formula	space group	theory	inverse range of the screening [Å⁻¹]
Zn2Ti3O8	Cmce	a fit to the RPA's screening (on r²SCAN's bands)	1.40
BaW2O7	C2/c, #15	a fit to the RPA's screening (on r²SCAN's bands)	1.38
BiOF	R3	a fit to the RPA's screening (on r²SCAN's bands)	1.15
β-calcium orthosilicate	P21/c, #14	a fit to the RPA's screening (on r²SCAN's bands)	1.45
SrGa2GeSiO8	P21/c	a fit to the RPA's screening (on r²SCAN's bands)	1.34
defect chalcopyrite CdGa2Te4	I-4	a fit to the RPA's screening (on r²SCAN's bands)	1.14